First-principles data

With r²SCAN, we obtain for the (110) surface of cadmium beryllium selenide CdBe$_{2}$Se$_{3}$ [Cmc2$_{1}$] a surface formation energy of 0.41 J m⁻².

Calculations on the (110) surface of Ca3Al2Hf2SiO12 [I41/acd] with r²SCAN yield a surface formation energy of 1.73 J m⁻².

Calculations on a (001)-oriented Al$_{23}$VTe$_{12}$S$_{24}$ surface [P1] with r²SCAN (remark: perhaps lowered by a distortion) yield a surface formation energy of 0.60 J m⁻².

With r²SCAN, we obtain for the (10$\bar{1}$3) surface of titanium osmium germanide Ti$_{2}$Os$_{3}$Ge [P$\bar{3}$m1] a surface formation energy of 2.85 J m⁻².

Calculations on the (201) surface of calcium aluminum rhodium oxide CaAlRhO$_{4}$ [Pnma] with r²SCAN yield a surface formation energy of 1.77 J m⁻².

Calculations on the (510) surface of Cu3Ga3Te4Se2 [C2] with r2SCAN+rVV10 yield a surface formation energy of 0.55 J m⁻².

With r2SCAN+rVV10, we obtain for a (0001)-oriented MoTeSe surface [P$\bar{3}$m1] a surface formation energy of 0.19 J m⁻².

With r²SCAN, we obtain for a (011)-oriented La$_{2}$AgSbO$_{6}$ surface [P2$_{1}$/c] a surface formation energy of 0.92 J m⁻².

Calculations on the (10-13) surface of Mg6PtHf5I36 [P321] with r²SCAN yield a surface formation energy of 0.08 J m⁻².

With r²SCAN, we obtain for the (113) surface of MgCdS2 [P-4m2] a surface formation energy of 0.73 J m⁻².

Calculations on the (011) surface of lanthanum copper antimonide La$_{6}$Cu$_{5}$Sb$_{8}$ [P222$_{1}$] with r²SCAN yield a surface formation energy of 0.96 J m⁻².

With r²SCAN, we obtain for the (10$\bar{1}$1) surface of zirconium platinum germanide ZrPtGe [P$\bar{6}$m2] a surface formation energy of 1.14 J m⁻².

Calculations on the (112) surface of strontium cobalt germanide SrCoGe$_{3}$ [I4mm] (NSP calculation) with r²SCAN yield a surface formation energy of 0.96 J m⁻².

With r²SCAN, we obtain for a (2$\bar{1}$$\bar{1}$1)-oriented Sr$_{9}$Lu$_{3}$ScGa$_{2}$O$_{18}$ surface [P$\bar{3}$] a surface formation energy of 1.23 J m⁻².

Calculations on the (11-23) surface of Cs2SnGeBr6 [R3] with r2SCAN+rVV10 yield a surface formation energy of 0.21 J m⁻².

With r²SCAN, we obtain for the (100) surface of Ni$_{8}$Ru intermetallic [I4/mmm] a surface formation energy of 2.46 J m⁻².

Calculations on a (11$\bar{2}$)-oriented Si$_{3}$O$_{3}$(PO$_{4}$)$_{2}$ surface [P1] with r2SCAN+rVV10 (remark: may be polar) yield a surface formation energy of 1.64 J m⁻².

Calculations on the (210) surface of lithium thallium titanium selenide Li$_{3}$TlTiSe$_{4}$ [Pnma] with r2SCAN+rVV10 yield a surface formation energy of 0.36 J m⁻².

Calculations on a (23$\bar{5}$0)-oriented AcAt$_{3}$ surface [P6$_{3}$/m] with r2SCAN+rVV10 (remark: perhaps lowered by a distortion) yield a surface formation energy of 0.20 J m⁻².

Calculations on a (100)-oriented Sb$_{7}$Te surface [C2/m] with r2SCAN+rVV10 yield a surface formation energy of 0.38 J m⁻².

With r²SCAN, we obtain for the (101) surface of yttrium nickel rhodium antimonide Y$_{3}$Ni$_{2}$RhSb$_{3}$ [Pnma] (NSP calculation) a surface formation energy of 1.06 J m⁻².

With r²SCAN, we obtain for the (010) surface of titanium manganese silicide TiMnSi$_{2}$ [Pbam] a surface formation energy of 2.07 J m⁻².

Calculations on the (130) surface of lanthanum osmium boride LaOs$_{4}$B$_{4}$ [P4$_{2}$/n] with r²SCAN yield a surface formation energy of 2.30 J m⁻².

With GGA-PBEsol, we obtain for the (102) surface of Sc$_{6}$HfZr$_{2}$ intermetallic [Amm2] a surface formation energy of 1.54 J m⁻².